First-principles data

Q: What does r²SCAN give for the 15 O atoms (those within 4 Å of the defect) at an O vacancy holding two H (charge 0; as two H on metals; the missing O was bonded to 1 In, 1 Ga and 1 Zn; nearest metals Zn at 1.5 Å, Ga at 2.0 Å, In at 2.2 Å, Ga at 2.8 Å and Zn at 3.7 Å) in a-In–Ga–Zn–O with cation ratio In:Ga:Zn = 2:1:1 (remark: not checked against measurements; a learned potential made the glass)?
A: The initial-state ⟨E_B(defect) − E_B(no defect)⟩ for the O 1s level of the same atoms is -0.07 eV.

Q: What does r²SCAN give for the 14 O atoms (those within 4 Å of the defect) at an O vacancy holding one H (charge +1; as H on metal; the missing O was bonded to 1 Ga and 3 Zn; nearest metals Ga at 1.8 Å, Zn at 1.9 Å, Zn at 2.9 Å, Zn at 3.1 Å and Ga at 3.3 Å) in a-InGaZnO4 model prepared by cooling at 3 K/ps (remark: not checked against measurements; a learned potential made the glass; includes a lasting rearrangement of the glass; without the cell's charged background, about 0.2 eV higher per unit of positive charge)?
A: The initial-state ⟨E_B(defect) − E_B(no defect)⟩ for the O 1s level of the same atoms is 0.07 eV.